| Compound | Space group | Functional | Remark | Energy of mixing from SnSe2 and SnS2 in the I-42d structure [meV/atom] |
|---|---|---|---|---|
| orthorhombic SnSeS | I212121, #24 | PET-OMat-S+D3(BJ) (machine-learned potential) | doubtful: it relaxed to a cell whose proportions differ from the given one's by over 8% | 3.198 |